First-principles data

Formula, Case, Functional, Remark, Result
polar o-phase (Pca21) ZrO2 (011) film with 4 layers of metal ions and vacuum on both sides, "polarization along c, 1 OH⁻ adsorbed on the positive surface and 1 H⁺ on the negative surface per 38 Å² cell", HSE06 on r²SCAN+rVV10 geometries, this method missed its lab check; sensitive to the arrangement of H; the k-mesh can miss a band edge, "ionisation energy (from the bulk band edge, polarization's positive face) 7.97 eV; ionisation energy (from the bulk band edge, polarization's negative face) 6.79 eV"
"t-HfO2 (101) slab in vacuum (P42/nmc, 5 cation layers)", "+1.5% biaxially strained bare slab, indexed to a 3.6 × 3.6 × 5.2 Å cell", one-shot HSE06 on r²SCAN+rVV10 orbitals and geometries, not checked against measurements; it may have no barrier to the lower form; only metastable; the k-mesh can miss a band edge, ionisation energy (mean of both faces) 7.88 eV; electron affinity (mean of both faces) 2.01 eV; calculated band gap (counting any surface states) 5.87 eV